Computed values

| formula | symmetry | case | theory | remark | result |
|---|---|---|---|---|---|
| gadolinium orthoniobate (GdNbO4) | P2/c | (001) slab, film 10.6 angstroms in thickness | r2SCAN | - | electron affinity 3.4 eV |
| TiRuSi | Pnma | (010) surface, 3.9 Å film | r2SCAN | - | work function 4.3 eV |
| Sr2Sb2Te | I4/mmm | (100) surface, 8.6 Å film | PBEsol | - | electron affinity 4.1 eV |
| AuRh2Y4 | - | slab model of the (10-11) surface, approximately 12 Å thick, indexed in the ordered unit cell, with Lu on the outermost Y sites | r2SCAN | - | density of states within about 0.2 eV of the Fermi level 0.714 states/eV per atom |
| Cd2SSe3Zn2 | P3m1 | neutral H in an interstitial position (H_i), calculated in a cell of 32 atoms | HSE06 | - | calculated widest gap near the Fermi level 1.776 eV; calculated gap between filled and empty levels 0.000 eV |
| BaCa2MgO8Si2 | P-3 | substitutional Fe on the Si site (Fe_Si), 1 out of 6 | PBEsol | - | calculated widest gap near the Fermi level 1.696 eV; calculated gap between filled and empty levels 0.000 eV |
| ordered Ge0.2Si0.8O2 | F222 | neutral Si vacancy (V_Si), vs. pure elements, 30 atoms/cell | r2SCAN | doubtful: two programs disagree under PBEsol | formation energy 14.1 eV |
| K4P2PdS8 | P-1 | substitutional Te on the S site (Te_S) (site 1 of 4), Te doping level: 6.25% | r2SCAN | - | lattice constant a 6.423 Å; lattice constant b 6.964 Å; lattice constant c 9.153 Å; mean distance from the doped site to its 2 nearest neighbours 2.539 Å; change in volume per atom 2.134 % |
| FGaS | - | substitutional Ge on the Ga site (Ge_Ga) in a sheet, 1 out of 12 | HISS | - | calculated widest gap near the Fermi level 2.371 eV; calculated gap between filled and empty levels 1.809 eV; net spin moment of the cell 1 μB; largest spin moment on one atom 0.183 μB |
| IrMg2Zn2 | C2/c | (001) slab, film 9.9 angstroms in thickness | r²SCAN+D3(BJ) | - | density of states within about 0.2 eV of the Fermi level 0.311 states/eV per atom |
| As5ScY4 | I4/m | (100) slab, film 9.0 angstroms in thickness | HSE06 | - | calculated smallest direct gap 0.828 eV |
| Mn2Ge | P63/mmc | Ag substituting for Mn (11-fold site), 8.33% Ag | PBEsol | - | density of states within about 0.4 eV of the Fermi level 0.868 states/eV per atom; spin polarisation near the Fermi level -8.71 %; net spin moment of the cell 21.69 μB; largest spin moment on one atom 2.051 μB |